First-principles data

r²SCAN+rVV10 run on self-supporting (101)-cut sheet of tetragonal anatase (I41/amd) TiO₂ made up of 6 layers of cations, bare 2×1 supercell of 39 Å² with 1 La substituting for Ti and 1 interstitial H, dopants at mid-film (remark: not checked against measurements) finished: mean effective coordination number of La = 6.4, mean bond length of La = 2.440 Å, mean Bader charge of La = 2.21 e, shortest distance from La to H = 3.20 Å, mean change in the bond vectors far from the dopants = 0.04 Å